DFT results

baddeleyite-type hafnium oxide, N on the O site neighboring Si on the Hf site, C1-symmetric defect at the 4-fold O site, q = -1 by RPBE at r²SCAN's lattice -> average distance between the defect Si atom and 3 neighboring O atoms 1.695 angstrom, nitrogen–silicon bond distance in the defect center 1.771 angstrom